ordered In<sub>0.625</sub>Ga<sub>0.375</sub> (Fmmm) was studied in r2SCAN+D3(BJ) (remark: doubtful: the cell and its end members may not have kept one structure), where its mixing energy relative to In and Ga in the I4/mmm structure equals 42.94 meV atom⁻¹. Within RPA@r2SCAN, ordered In<sub>0.5</sub>Ga<sub>0.5</sub> (Cmmm) is found to have a mixing energy relative to In and Ga in the I4/mmm structure of 40.11 meV atom⁻¹.